First-principles data

Task: estimate the DFT (r2SCAN) result for the chalcopyrite copper iron sulfide(001) surface (remark: may be polar).
Answer: specific surface energy 0.81 J m⁻²

Task: estimate the DFT (PBEsol) result for akimotoite (MgSiO3) (R-3).
Answer: bulk modulus 200 GPa
Experimentally, it has a bulk modulus of 212 GPa (ilmenite, adiabatic).

Task: estimate the r2SCAN+rVV10 result for Fe4VSe5 (C2221).
Answer: cell volume per atom 17.7 Å^3/atom

Q: What does r2SCAN+U give for MoFeLaBaO6 (No. 38)?
A: The decomposition energy ΔE_d (compound minus competing phases) is 44 meV per atom.

Task: estimate the DFT (r2SCAN) result for KLaSi (P4/nmm).
Answer: E_form -0.26 eV/atom

Task: estimate the r2SCAN+U result for titanium(III) oxide (Ti2O3) (No. 60).
Answer: energy gain of the most stable altermagnetic configuration over the lowest non-altermagnetic one -6.7 meV per magnetic atom

Q: What does PBEsol+DMFT at 600 K with a fixed double counting give for CoMn3Hf2 (No. 194) (double counting: fixed, bands: pbesol, kelvin: 600)?
A: The percentage of magnetic-ion-derived states at the poorer edge of the DMFT gap E_g, reported as 0 if E_g is zero or set by a wide band is 0.00 %.

Q: What does DFT (r2SCAN) give for the Be3B2C(401) surface (No. 62)?
A: The valence band maximum below the vacuum level is 3.35 eV.

Q: What does r2SCAN+rVV10 give for Y2PtP2S (Pm)?
A: The density ρ is 6.61 g/cm3, the decomposition energy ΔE_d (compound minus competing phases) is 165 meV per atom, the atomization energy per atom is 5.73 eV/atom and the density of states at the Fermi level is 0.24 per eV per atom.

Task: estimate the r2SCANh result for MnCo3Y4O14 (No. 166).
Answer: cell volume per atom 10.7 Å^3/atom

Task: estimate the Slack's formula on r2SCAN's elastic constants result for titanium dioxide (TiO2) (No. 5).
Answer: lattice thermal conductivity at 300 K from the Slack model 6.0 W/m·K
As measured, TiO2 (phase not stated) has a thermal conductivity of 8.48 W/(m K) (polycrystal, 300 K).

Q: What does r2SCAN+U+rVV10 give for FeTa3O6F6 (R3m)?
A: The calculated minimum direct band gap is 3.60 eV.